Computed values

| formula | case | theory | principal ¹³C hyperfine coupling constant of smallest magnitude [MHz] | ¹³C hyperfine principal value A_2 (intermediate in magnitude) [MHz] | principal ¹³C hyperfine coupling constant of largest magnitude [MHz] | core contribution to A_iso(¹³C) [MHz] |
|---|---|---|---|---|---|---|
| 4H-silicon carbide | Mo on the Si site, 4H polytype, charge 0, spin 1, on the quasi-cubic site of Si, about C3v symmetry, nucleus: C with 4 Si at 1.87 to 1.90 Å, 4.76 Å from the atom with the most spin, mean of 6 alike | HSE | 1.06 | 1.07 | 1.59 | 0.04 |
| cubic diamond (carbon) | Al-Mg pair (Al_C–Mg_C), charge 0, spin 1/2, about Cs symmetry, nucleus: C with 4 C at 1.51 to 1.55 Å, 1.51 Å from the atom with the most spin, mean of 2 alike | HSE | -6.79 | -9.41 | -10.2 | 0.27 |